Simulation summary

Crystal, Case, Method, Remark, top-contact Schottky barrier for electrons minus that of the stoichiometric contact [eV]
shorted FeCAP made of (001)-oriented Pca21 Hf0.5Zr0.5O2 and W(110) electrodes, "bcc tungsten constrained to the film's in-plane cell, ordered alloy 8 cationic layers thick, one domain, sharp interfaces, 1/2 surplus nitrogen per outer-layer cation on the top-electrode side, polarization defined against cubic fluorite and pointing away from that side", RPBE on r2SCAN+rVV10 geometries, not checked against measurements, 0.16
a shorted capacitor of polar (Pca21) Hf0.5Zr0.5O2 (001) between Mo(110) electrodes, "8 cation planes thick, ordered alloy, bcc Mo strained to fit the film, abrupt single-domain model, polarization counted from cubic fluorite, with 1 O removed for each outermost cation at its top interface, polarized away from the top interface", RPBE on r2SCAN+rVV10 geometries, not checked against measurements, -0.22
shorted FeCAP made of (111)-oriented Pca21 Hf0.5Zr0.5O2 and Ru(0001) electrodes, "thickness: 6 cation planes, alloy: ordered, electrodes: hcp Ru strained to the film, model: abrupt single-domain, P reference: cubic fluorite, top interface: +1/2 N per outermost cation, P direction: top to bottom", r2SCAN+rVV10, not checked against measurements, 0.30